[DD-PBE0 on HSE06 geometries] m-ZrO2, (O_i–Si_Zr) defect complex, charge -1, spin 1/2, about C1 symmetry, nucleus: Zr with 8 O at 2.07 to 2.40 Å, 2.26 Å from the atom with the most spin (remark: this charge is never the stable one): C_Q(⁹¹Zr) = 19.5 MHz, local spin population from Voronoi analysis = -0.010 electrons